Q: What does r2SCAN on r2SCAN+rVV10 geometries give for the adsorbed product of the step O-Sn(NMe2)3* + NH3 → O-Sn(NH2)(NMe2)2* + HNMe2 (earlier: Sn(NMe2)4 binds at O-H and loses NMe2 as HNMe2) on α-cristobalite SiO2(101) with 4.9 single silanols per nm² (coverage 0.61 per nm²) (remark: the product may have lower forms)?
A: The shift of the vacuum level by the adsorbate (relative to the adsorbate-free surface) is -0.82 eV.